Rb2VTe2S [P-1, #2] by r2SCAN+rVV10 => volume 37 Å³ per atom
RbTiSnCl6 [C2, #5] by r2SCAN+U+rVV10 => magnetisation 0.043 T